Simulation summary

With DD-r²SCAN, we obtain for a Be interstitial defect in cubic SZn (lowest-energy structure on the migration pathway) (remark: not checked against measurements) an isotropic principal value of the elastic dipole (positive if it expands the crystal) (charge +2, Fermi level at the valence band top) of 8.8 eV.
With r2SCAN, we obtain for S replacing P in InP (most stable configuration of each charge state) an isotropic principal value of the elastic dipole (positive if it expands the crystal) (charge +1, Fermi level at the valence band top) of 1.2 eV.
Calculations on a F interstitial defect in CdTe (lowest-energy structure on the migration pathway) with PBEsol (remark: not checked against measurements) yield an isotropic principal value of the elastic dipole (positive if it expands the crystal) (charge -1, Fermi level at the valence band top) of -0.8 eV.
With r2SCAN, we obtain for Rh on Nb's site in Nb in Im-3m (remark: the same calculation in PBEsol missed its lab check) an isotropic principal value of the elastic dipole (positive if it expands the crystal) of -6.1 eV.
With HSE06, we obtain for the complex formed by Li replacing Zn and Na replacing Zn in OZn (most stable configuration of each charge state) (remark: the pair may not be bound; not checked against measurements) an isotropic principal value of the elastic dipole (positive if it expands the crystal) (charge -2, Fermi level at the valence band top) of 2.1 eV.
Calculations on Ag replacing Si in 3C-CSi (most stable configuration of each charge state) with r2SCAN (remark: not checked against measurements) yield an isotropic principal value of the elastic dipole (positive if it expands the crystal) (charge 0) of 12.2 eV.
Calculations on Pd replacing Ga in AsGa (most stable configuration of each charge state) with DD-r²SCAN (remark: the spin is unsure) yield an isotropic principal value of the elastic dipole (positive if it expands the crystal) (charge 0) of 0.2 eV.
With r2SCAN, we obtain for Ga on a lattice site in bcc Ta (remark: the same calculation in PBEsol missed its lab check) an isotropic principal value of the elastic dipole (positive if it expands the crystal) of -3.4 eV.
Calculations on Rh on Ta's site in rock-salt TaC in Fm-3m with PBEsol (remark: not checked against measurements) yield an isotropic principal value of the elastic dipole (positive if it expands the crystal) of -2.0 eV.
Calculations on Tc on Ga's site in zinc-blende GaP in F-43m (in its lowest form at each charge) with DD-r²SCAN (remark: not checked against measurements) yield an isotropic principal value of the elastic dipole (positive if it expands the crystal) (charge 0) of -1.3 eV.